DFT results

- OH on Ni/Si-terminated NiSi(111) with 13.0 preadsorbed O atoms/nm², surface cell area 1.16 nm²: rev-vdW-DF2 (remark: the surface itself rearranges; the layer rearranges into a lower form than its reference; an adsorbed state may be short-lived; the layer has a lower arrangement that the search missed; may include a further rebuilding of the surface) minimum bond length from adsorbed-species oxygen to surface silicon 1.62 Å, d_O–H of the adsorbed species 0.97 Å